First-principles data

Compound	Symmetry	Method	Computed smallest direct gap [eV]
α-Hg₂MoO₄	C2/c	evGW0@r²SCAN	3.178